Calculated properties

Ni₂CoScB₂ in Cccm was studied in DFT (r2SCAN), where its mean nearest-neighbour (NN) distance of nickel for a coordination number of 4 equals 2.064 Å.
Within DFT-PBEsol, NiMn₃Lu₂Ge₄ in C222 is found to have a mean nearest-neighbour (NN) distance of nickel for a coordination number of 4 of 2.362 Å.
Within DFT-PBEsol, Ni₃AlBa₂Ge₄ in C222 is found to have a mean nearest-neighbour (NN) distance of nickel for a coordination number of 4 of 2.382 Å.